Computed values

With DFT (PBE), we obtain for B2Te5 [I4/m] a CBM effective mass of 0.36 m₀. With DFT (PBEsol), we obtain for In2GaAlP4 [P-4m2] (biaxial ε_∥ = +1%, (001) plane) a CBM effective mass of 0.12 m₀. Calculations on Na3H6TaO7 [R3] (biaxial ε_∥ = +1.6%, (0001) plane) with DFT-LDA yield a CBM effective mass of 0.54 m₀. Calculations on Na5Cl3Br2 [Immm] with DFT (PBEsol) yield a CBM effective mass of 0.35 m₀. Calculations on In2GaAlAs3P [Cm] with DFT (r2SCAN) yield a CBM effective mass of 0.07 m₀. Calculations on PbSi9 [I-4] with GLLB-SC yield a CBM effective mass of 0.27 m₀. Calculations on NaBiZr2O6 [P4mm] with mBJ yield a CBM effective mass of 1.12 m₀. With DFT (r2SCAN), we obtain for α-rhombohedral B (biaxial ε_∥ = -1.6%, (10-10) plane) a CBM effective mass of 0.65 m₀. Measurements on unstrained B (β-rhombohedral, R-3m) find an electron mass of 4.5 m_e. Calculations on HfSn3S8 [R-3m] with mBJ yield a CBM effective mass of 0.51 m₀. Calculations on ZrSnO4 [C2] (biaxial ε_∥ = +0.5%, (001) plane) with DFT (r2SCAN) yield a CBM effective mass of 0.74 m₀. Calculations on InAlMgO4 [R3m] (under +4.5% shear between [11-20] and [0001]) with DFT-LDA yield a CBM effective mass of 0.30 m₀. Calculations on LaYO3 [P3m1] (-0.75% axial strain in the [0001] direction) with DFT (PBE) yield a CBM effective mass of 1.02 m₀. With DFT (PBEsol), we obtain for Ba3Ti2SnO9 [Cmm2] (remark: doubtful) a CBM effective mass of 1.12 m₀. With vdW-DF-C09, we obtain for a sheet of MoSSe a CBM effective mass of 0.63 m₀. With DFT (PBEsol), we obtain for alpha-Ge3N4 (biaxial ε_∥ = -1.6%, (0001) plane) a CBM effective mass of 0.26 m₀. With RPBE, we obtain for BePbF4 [Pnma] a CBM effective mass of 0.78 m₀. Calculations on Cs2AgTaS4 [Fddd] (+3% uniaxial strain along [100]) with DFT (PBEsol) yield a CBM effective mass of 2.93 m₀. Calculations on In6CrO12 [R-3] with DFT (PBE) (remark: doubtful) yield a CBM effective mass of 1.88 m₀. Calculations on InGa7Se7S [P3m1] (under +0.75% shear between [1-100] and [0001]) with r2SCAN+D3(BJ) yield a CBM effective mass of 0.16 m₀. With DFT (PBEsol), we obtain for huntite-type LaFe3B4O12 (remark: not the ground state; doubtful) a CBM effective mass of 7.01 m₀. With DFT (PBEsol), we obtain for ZnCdSi2O6 [Cm] (biaxial ε_∥ = -1.5%, (010) plane) a CBM effective mass of 0.32 m₀. Calculations on MgCdZn2O4 [Pm] (+4.5% shear strain between [100] and [010]) with r2SCAN+D3(BJ) yield a CBM effective mass of 0.22 m₀. With DFT (PBE), we obtain for YSc2Al2N5 [R-3m] a CBM effective mass of 0.31 m₀. Calculations on Al5P4Sb [Imm2] with revPBE+D3(BJ) yield a CBM effective mass of 0.34 m₀.